DFT (PBEsol) run on Mo2Co3Si (P63/mmc), keeping the Mn2Co3Si lattice finished: K_0 = 334 GPa